DFT results

r²SCAN + T-matrix and Boltzmann transport predicts that Sc on Ga's site in beta-Ga2O3 (space group C2/m) (octahedral Ga site, neutral, averaged over directions) (remark: this method missed its lab check) has a lattice thermal conductivity at 300 K (1e17 defects/cm³) of 18.7 W/(m K), a lattice thermal conductivity at 300 K (1e18 defects/cm³) of 18.7 W/(m K), a lattice thermal conductivity at 300 K (1e19 defects/cm³) of 18.7 W/(m K), a lattice thermal conductivity at 300 K (1e20 defects/cm³) of 18.2 W/(m K) and a lattice thermal conductivity at 300 K (1e21 defects/cm³) of 14.9 W/(m K).